{"formula": "diamond cubic Si", "sg": "Fd-3m", "case": "Au on Si's site next to interstitial Na, in its lowest form at each charge", "xc": "HSE", "relaxation volume (charge -1, Fermi level at the valence band top) [Å³]": 17.3, "relaxation volume (charge -1, Fermi level at the conduction band bottom) [Å³]": 20.1, "slope of the formation energy with tensile biaxial strain in the (001) plane (charge -1, Fermi level at the valence band top, minimum over orientations) [meV/%]": -134, "slope of the formation energy with tensile biaxial strain in the (001) plane (charge -1, Fermi level at the valence band top, maximum over orientations) [meV/%]": -130, "slope of the formation energy with tensile strain under uniaxial stress along [110] (charge -1, Fermi level at the valence band top, minimum over orientations) [meV/%]": -96, "slope of the formation energy with tensile strain under uniaxial stress along [110] (charge -1, Fermi level at the valence band top, maximum over orientations) [meV/%]": -30}
{"formula": "gas-phase ligand exchange between InF3 and BCl3 to form InClF2 and BCl2F", "xc": "ωB97X-D3(BJ)", "In-F distance (reacting bond in the first reactant) [Å]": 1.92, "In-F Mayer bond order (reacting bond in the first reactant)": 0.91, "Hirshfeld charge on the In in the first reactant [e]": 0.99, "B-Cl distance (reacting bond in the second reactant) [Å]": 1.74, "B-Cl Mayer bond order (reacting bond in the second reactant)": 1.33, "Hirshfeld charge on the B in the second reactant [e]": 0.16}
{"formula": "non-crystalline In-Zn oxide of metal composition In:Zn = 1:2", "case": "O vacancy with one H 3.9 Å away (charge 0; as H on metal; the missing O was bonded to 1 In and 3 Zn; the metals nearest to the vacant site are In at 1.9 Å, Zn at 1.9 Å, In at 2.4 Å, In at 2.6 Å and Zn at 3.2 Å)", "xc": "r²SCAN", "remark": "not checked against measurements; a learned potential made the glass; it may ionize in a larger cell; this form is never the stable one in HSE06", "standard deviation of the whole ESR pattern from In, Ga and H hyperfine splittings [mT]": 184.0, "standard deviation of the whole ESR pattern from In, Ga and H hyperfine splittings (without the nucleus that adds most) [mT]": 7.5, "participation ratio of the spin (as a share of a cell of about 160 atoms)": 0.076}
{"formula": "TaN(001)–amorphous Al2O3–TaN(001) junction with O added at an areal density of 4.8 nm⁻²", "case": "O atom (bonded to 1 Si at 1.69 Å, 1 Al at 1.84 Å and 1 Ta at 2.23 Å; bonded to the added Si; 2.1 Å into the amorphous Al2O3 from the electrode's outer plane) at Si on Al's site (2.9 Å into the amorphous Al2O3 from the electrode's outer plane) in a stack", "xc": "r²SCAN", "remark": "one small model of the interface; the stack has a lower, rebuilt form", "Bader charge of O (ground state) [e]": -1.64, "gain of electrons on the atom with a core hole (in the bands within about 1 eV of the Fermi level)": 0.00}
{"formula": "polar orthorhombic Hf0.5Zr0.5O2 (space group 29) with cation-site Ba at 3.12% and compensating O vacancies on 1.56% of the O sublattice", "case": "epitaxially strained to the (111) plane of the polar phase at +3% biaxial strain, in its own lowest-energy orientation, single Zr16Hf15BaO63 SQS", "xc": "r2SCAN+rVV10", "remark": "not checked against measurements", "shortest edge of the pseudocubic cell [Å]": 5.110, "middle edge of the pseudocubic cell [Å]": 5.138, "longest edge of the pseudocubic cell [Å]": 5.342}
{"formula": "amorphous In-Ga-Zn oxide (In:Ga:Zn = 10:1:1)", "case": "In atom (neighbours O at 2.08, 2.10, 2.16 and 2.17 Å; H at 1.89 Å; nearest metal Ga at 3.22 Å; 1.89 Å from the defect) at two interstitial H from a split H2 (charge 0; as one H on metal and a hydroxyl; the metals nearest to either H are In at 1.9 Å, In at 2.0 Å, In at 2.5 Å, In at 2.6 Å and In at 2.7 Å)", "xc": "r²SCAN", "remark": "such values missed their lab check, which had only other elements; a learned potential made the glass; the sign means little, as η is near 1", "quadrupole coupling C_Q of ¹¹⁵In [MHz]": 206, "field-gradient asymmetry η": 0.94}
{"formula": "ordered Ga0.75Al0.25P", "sg": "P-43m, No. 215", "case": "substitutional Sb on the Al site, atomically ordered alloy", "xc": "DD-RSH-CAM", "distance from the Sb atom to its nearest neighbour, P (charge +2) [Å]": 2.48, "displacement of the Sb atom from the lattice site (charge +2) [Å]": 0.00, "distance from the Sb atom to its nearest neighbour, P (charge 0) [Å]": 2.59, "displacement of the Sb atom from the lattice site (charge 0) [Å]": 0.26, "distance from the Sb atom to its nearest neighbour, P (charge -1) [Å]": 2.57, "displacement of the Sb atom from the lattice site (charge -1) [Å]": 0.64}
{"formula": "non-crystalline In-Ga oxide of metal composition In:Ga = 1:2", "case": "O atom (bonded to 1 In and 2 Ga at 1.83 to 2.11 Å) (the higher in coupling of 2 such), sample 7, generated by quenching, no defect introduced", "xc": "LAK on r2SCAN geometries", "remark": "such values missed their lab check; a learned potential made the glass", "quadrupole coupling C_Q of ¹⁷O [MHz]": 5.18}
{"formula": "atomic H on the TiN(100) surface", "case": "weakest-bound H at 9.8 atoms/nm² (7/cell), most stable site, others still adsorbed", "xc": "rev-vdW-DF2", "remark": "metastable, as a structure with two adatoms bonded lies lower", "height of H above the clean surface's top atoms [Å]": 1.75, "distance from H to the nearest Ti [Å]": 1.77, "distance from H to the nearest other H of the layer [Å]": 2.30, "Bader charge of H [e]": -0.44}
{"formula": "reaction Ni(acac)2* → Ni(CH3C(O)CHC(CH2)O)(acac)* + H* on Ni/Si-terminated NiSi(111) precovered with 3.9 CH3 per nm²", "case": "1.54 nm² cell, acac: acetylacetonate", "xc": "rev-vdW-DF2", "C-H distance in the transition state (breaking bond) [Å]": 1.77, "magnitude of the transition state's imaginary frequency (rigid slab) [cm-1]": 617, "net Bader charge on the adsorbate in the transition state [e]": -1.90, "zero-point correction to the forward barrier [eV]": -0.19}
{"formula": "C on the Si site at the coincidence interface between tetragonal WSi2(110) and Ta-terminated TaN(0001) in the WC structure", "case": "most stable site, solute coverage 1 atom per 0.71 nm², 4:9 coincidence cell, 0.2° rotation, TaN strained 3.1% and 2.3%", "xc": "r²SCAN", "remark": "an idealized interface, with no sites tried inside the TaN", "shortest C-Si distance from the solute [Å]": 1.89, "shortest C-Ta distance from the solute [Å]": 2.18, "shortest C-W distance from the solute [Å]": 2.32, "Bader charge of the C solute [e]": -1.92, "Voronoi volume of the C solute [Å³]": 12.5}
{"formula": "α-cristobalite SiO2(101) with 4.9 Q³ silanols/nm²", "case": "O atom (in C5O5W; bonded to C; 4.8 Å above the adsorbate-free surface's top heavy atom) of the adsorbed product of the step W(CO)6 → W(CO)5* + CO, coverage = 0.61/nm2", "xc": "PBEsol ΔSCF on r2SCAN+rVV10 geometries", "remark": "its lab check passed, but had no case like this; the product may have lower forms", "core-level O 1s binding energy (from the vacuum level of the adsorbate-free surface, calibrated to one measured line) [eV]": 537.96, "core-level O 1s binding-energy shift (relative to the substrate's own line) [eV]": 0.01}
{"formula": "N vacancy near the interface of Si3N4 on the polar faces of GaN", "case": "depth 0.8 Å in GaN, interface 2 = N-polar (000-1) GaN meeting Si3N4, 3 Ga + 1 Si nearest neighbours", "xc": "HSE", "remark": "one site in one model; shallow levels aren't counted", "stable charge with the Fermi level at the VBM of GaN [e]": 1, "stable charge with the Fermi level at the CBM of GaN [e]": -2}
{"formula": "wurtzite GaN with Zn on 25% of the cation sites and Ge on 25% of the cation sites", "case": "stress-free, one quasi-random Ga24Zn12Ge12N48 cell, uniform polarization reversal through the layered hexagonal structure", "xc": "GGA-PBEsol", "remark": "not checked against measurements", "switching barrier [meV per formula unit]": 428.8, "energy of the reversed state relative to the start, with the dopants left in place [meV per formula unit]": 8.9, "spontaneous polarization (half the charge switched along c) [μC/cm²]": 134.1}
{"formula": "β-Si3N4(0001) with a mixed termination of 6.0 NH and 6.0 Cl per nm²", "case": "etch step (*N)2SiCl2 + HF(g) → (*N)SiCl2F + *NH (HF breaking the Si-N back bond; once the site has reacted with 1 HCl; the site also has a dative bond to *NH2), 1.50 nm² surface cell", "xc": "r2SCAN+rVV10", "remark": "charges from the smooth valence density", "total Bader charge of the atoms that came from the gas (at the transition state) [e]": -0.17}
{"formula": "clean rhodium (111) surface", "case": "ordered monolayer of the phosphonic acid C12H27O3P (R-PO(OH)2 → RPO3* + H2, R = dodecyl), packing density 4.02 molecules/nm², 1 per supercell", "xc": "rev-vdW-DF2", "number of gauche bonds in the tails [per cell]": 0, "mean number of bonds to the surface [per molecule]": 3, "mean bond length from the molecule's O to the surface's Rh [Å]": 2.04}
{"formula": "rhombohedral LaAlO3", "sg": "R-3c", "case": "Si on Al's site next to a vacancy of La, in its lowest form at each charge", "xc": "HSE", "remark": "rough, as the host's stress is far from linear; the supercell may bias an open shell's anisotropy; it may have changed its form; not checked against measurements", "change in formation energy at +1% strain under uniaxial stress along [100] in the most favourable orientation (charge -1, Fermi level at the valence band top) [meV]": -10}
{"formula": "ZnF2(110) slab", "case": "reaction Zn* + 2 F* + en(g) → Zn vacancy + ZnF2(en)(g) (en = ethylenediamine) at a top Zn atom (originally bonded to 5 F), 1.65 nm² surface cell", "xc": "rev-vdW-DF2//r2SCAN+rVV10", "remark": "not checked against measurements", "overall reaction energy per atom removed [eV]": 1.64}
{"formula": "monoclinic HfO2", "sg": "P2_1/c, No. 14", "case": "Sn–La complex (Sn_Hf–La_Hf), charge 0, spin 1/2, about C1 symmetry, nucleus: O with 3 Hf at 2.05 to 2.12 Å, 2.7 Å from the atom with the most spin", "xc": "r2SCAN on HSE06 geometries", "quadrupole coupling eQVzz/h of ¹⁷O [MHz]": 0.53, "net spin on the atom (in its Voronoi cell) [electrons]": 0.031}
{"formula": "a 6-atom Ir cluster on fluorinated α-Al2O3(0001), with 15.3 bridging F per nm²", "case": "unreacted with the surface", "xc": "r2SCAN+rVV10", "remark": "this method missed its lab check; the program warned about an electronic state; the flat form isn't level", "energy of the heaped or upright form less the flat-lying form [eV]": -0.61}
{"formula": "reaction Ni(CH2CHCH2)Cp(g) + 5 AlH3(N(CH3)3)(g) → NiAl3(s) + AlH2Cp(g) + AlH2(CH2CHCH2)(g) + 5 N(CH3)3(g) + 11/2 H2(g)", "xc": "ωB97M(2) with measured sublimation enthalpies and rev-vdW-DF2's formation energy of the solid", "remark": "the same calculation in ωB97M-V missed its lab check", "reaction enthalpy at 298 K [eV]": 1.33}
{"formula": "non-crystalline Ga-Zn oxide of metal composition Ga:Zn = 1:1", "case": "O atom (bonded to 3 Ga and 1 Zn; to 2 Ga and 1 Zn without the defect; 2.54 Å from the defect) at an O vacancy with one H 2.8 Å away (charge -1; as H on metal; the missing O was bonded to 2 Ga and 1 Zn; the metals nearest to the vacant site are Ga at 1.5 Å, Zn at 1.9 Å, Ga at 2.1 Å, Zn at 3.3 Å and Ga at 3.4 Å)", "xc": "LAK on r2SCAN geometries", "remark": "such values missed their lab check; a learned potential made the glass; metals trap two of the electrons; the sign means little, as η is near 1", "quadrupole coupling C_Q of ¹⁷O [MHz]": 3.47}
{"formula": "nitrided SiO2 on the polar faces of 4H-SiC", "case": "O atom (bonded to 2 Si at 1.60 to 1.71 Å with an angle of 128°; 2.2 Å from the defect's centre; 4.1 Å into the amorphous SiO2 from the interface at the Si face (0001) of 4H-SiC) at interstitial H (charge -1; 2.1 Å into the amorphous SiO2 from the interface at the Si face (0001) of 4H-SiC) in a stack", "xc": "r2SCAN ΔSCF on HSE06 geometries", "remark": "atoms' shifts narrowly missed their lab check; one small model of the interface", "core-level O 1s binding-energy shift (relative to the mean line inside the amorphous SiO2 without the defect) [eV]": -2.10}
{"formula": "cubic Y2O3", "sg": "Ia-3", "case": "vacancy of Y next to interstitial H, charge -1, spin 1/2, on the Y site with 6 O at a mean 2.28 Å, about C1 symmetry, nucleus: O with 4 Y at 2.28 to 2.35 Å, 2.81 Å from the atom with the most spin", "xc": "r2SCAN on HSE06 geometries", "remark": "this charge is never the stable one; the sign means little, as η is near 1", "quadrupole coupling eQVzz/h of ¹⁷O [MHz]": 1.27}
{"formula": "bare Nb(110)", "case": "ordered monolayer of the thiol C12H26S (R-SH → RS* + ½ H2, R = dodecyl), 4.34 molecules per nm², 1 per cell", "xc": "optB88-vdW on rev-vdW-DF2 geometries", "remark": "this kind of calculation missed its lab check; such changes were mostly too negative; noisy by about 0.05 eV", "change in work function on coating [eV]": -2.10}
{"formula": "non-crystalline Ga-Zn oxide of metal composition Ga:Zn = 1:2", "case": "Zn atom (bonded to 4 O; 2.47 Å from the defect) at interstitial H (charge -1; as H on metal; nearest metals Zn at 1.6 Å, Zn at 1.7 Å, Zn at 2.3 Å, Zn at 2.5 Å and Ga at 2.9 Å)", "xc": "LAK on r2SCAN geometries", "remark": "such values missed their lab check; a learned potential made the glass; usually not the lowest form at this charge", "quadrupole coupling C_Q of ⁶⁷Zn [MHz]": -14.9}
{"formula": "La2O3(0001) (hexagonal, hydroxylated, 10.0 OH/nm²)", "case": "Ti atom (in C4H13N2OTi; bonded to O and 2 N, and to 2 O of the surface) of the adsorbed product of the step O-Ti(NMe2)3* + H2O → O-Ti(NMe2)2(OH)* + HNMe2 (earlier: Ti(NMe2)4 binds at O-H and loses NMe2 as HNMe2), coverage = 0.83/nm2", "xc": "r2SCAN ΔSCF on r2SCAN+rVV10 geometries", "remark": "not checked against measurements; one of several forms of this termination; the surface is metastable, as it has a lower form; the product may have lower forms; less sure for a transition metal in a compound", "initial-state part of the Ti 2p3/2 shift (relative to Ti bonded to 4 N in gaseous Ti(NMe2)4) [eV]": -0.04}
{"formula": "amorphous In-Ga-Zn oxide (In:Ga:Zn = 3:1:1)", "case": "In atom (bonded to 5 O at 2.03 to 2.35 Å) (the lower in coupling of 2 such), defect-free, quenched sample 7", "xc": "r2SCAN with semicore states", "remark": "such values missed their lab check, which had only other elements; a learned potential made the glass", "quadrupole coupling C_Q of ¹¹⁵In [MHz]": -262}
{"formula": "4H-SiC", "case": "O–Ti complex (O_i–Ti_Si), 4H polytype, charge -1, spin 1/2, on the quasi-cubic site of Si, about Cs symmetry, nucleus: C with 4 Si at 1.87 to 1.89 Å, 3.5 Å from the atom with the most spin, mean of 2 alike", "xc": "r2SCAN on HSE06 geometries", "remark": "this charge is never the stable one; sensitive to the k-mesh", "net spin on the atom (in its Voronoi cell) [electrons]": 0.019}
{"formula": "SiBr2Cl2 on Si-terminated ZrSi2(021) (cell axes c < a < b)", "xc": "detailed balance with unit sticking on r2SCAN+rVV10//rev-vdW-DF2", "remark": "the same calculation in rev-vdW-DF2 missed its lab check on binding energies", "log10 of the desorption rate constant in s⁻¹ (200 °C)": 12.7, "log10 of the desorption rate constant in s⁻¹ (300 °C)": 13.3, "log10 of the desorption rate constant in s⁻¹ (400 °C)": 13.7}
{"formula": "non-crystalline In-Zn oxide of metal composition In:Zn = 5:1", "case": "O atom (bonded to 3 In; 3.80 Å from the defect) at an O vacancy (charge 0; the missing O was bonded to 3 In; nearest metals In at 1.8 Å, In at 1.9 Å, In at 2.4 Å, Zn at 3.0 Å and In at 3.8 Å)", "xc": "HSE06 on r2SCAN geometries", "remark": "such values missed their lab check; a learned potential made the glass", "quadrupole coupling C_Q of ¹⁷O [MHz]": 3.11}
{"formula": "bare GaAs(110)", "case": "Cl atom (bonded to Ti, and to Ga of the surface; one of 2 alike) of intact adsorbed TiCl4, coverage 0.74 per nm²", "xc": "r2SCAN+rVV10", "bond length Cl-Ti [Å]": 2.49, "bond length Cl-Ga (to the surface) [Å]": 2.36, "height above the adsorbate-free surface's top heavy atom [Å]": 1.6}